Calculated properties

Within RPBE//rev-vdW-DF2, surface decomposition of CH2* to CH* + H* on the Si termination of TaSi2(10-12) (remark: the surface itself rearranges) is found to have an activation barrier from the adsorbed reactant of 0.54 eV.
the reaction cyclo[C(CHC)CH(O)CHCCHCH]* → cyclo[C(CHC)CH(O)CHCCCH]* + H* on Ru(10-11) was studied in rev-vdW-DF2 (remark: this method missed its lab check), where its activation barrier from the adsorbed reactant equals 0.71 eV.
CH3CO(a) → CH3C(a) + O(a) on the Rh(111) facet was studied in r2SCAN+rVV10//rev-vdW-DF2 (remark: the same calculation in rev-vdW-DF2 missed its lab check; the slab's lower magnetic state isn't used), where its activation barrier from the adsorbed reactant equals 1.33 eV.
Ru(C2H5)F4* dissociation to RuF4* + C2H5* on RuAl(100)-Al was studied in rev-vdW-DF2 (remark: this method missed its lab check; only an estimate, as no saddle converged), where its activation barrier from the adsorbed reactant equals 1.77 eV.
the reaction Mo(C6H6)* → Mo* + C6H6* on Mo(110) precovered with 4.5 CN per nm² (slab cell with a surface area of 1.12 nm²) was studied in RPBE//rev-vdW-DF2 (remark: the layer rearranges into a higher form than its reference, and a lower one may exist; only an estimate, as no saddle converged), where its activation barrier from the adsorbed reactant equals 2.84 eV and its reverse activation barrier from the separately adsorbed products equals 1.69 eV.
Within optB88-vdW//rev-vdW-DF2, the reaction SiCl3N(CH3)2* → SiCl2N(CH3)2* + Cl* on Si-terminated hexagonal MoSi2(10-11) (remark: the same calculation in rev-vdW-DF2 missed its lab check; the saddle is mainly another motion than the bond's breaking) is found to have an activation barrier from the adsorbed reactant of 0.75 eV and an energy of the transition state relative to the gas-phase reactant of -0.05 eV.
Within optB88-vdW//rev-vdW-DF2, CH2CHCH2(a) → CH2CHCH(a) + H(a) on the Ir(111) facet (remark: the same calculation in rev-vdW-DF2 missed its lab check) is found to have an activation barrier from the adsorbed reactant of 0.59 eV.
the surface reaction Ti(NH2)Cl3_ads → Ti(NH2)Cl2_ads + Cl_ads on TiN(100), N/Ti termination was studied in r2SCAN+rVV10//rev-vdW-DF2 (remark: the same calculation in rev-vdW-DF2 missed its lab check), where its activation barrier from the adsorbed reactant equals 1.24 eV.